Computed values

HISS+SOC predicts that Ca2RuCoSn4 (Amm2, no. 38) (+1.5% biaxial strain in the (001) plane, other dimensions held) has a theoretical band gap Eg of 0.00 eV.

Experimentally, ZrGe2 (oC12 (ZrSi2), Cmcm) has a band gap of 0 eV (a metal, no gap). rSCAN predicts that ZrGe2 (I4/mmm, no. 139) has a theoretical band gap Eg of 0.00 eV.

HSE06 predicts that V2Se3Te (R3m, no. 160) (on the lattice of Mo2Se3Te) has a theoretical band gap Eg of 0.00 eV.

HSE06 gives RbCd4P2As (R-3m, no. 166) a theoretical band gap Eg of 0.53 eV.